Ba3NBi (P6_3/mmc), (10-10) surface plane, 6.7 Å thick layer
functional: PBE
ionization potential (IP): 3.1 eV

3R-molybdenum diselenide, atomically thin sheet, 1L
functional: PET-OMAD-S+D3(BJ) (machine-learned potential)
cleavage energy: 0.9 J m-2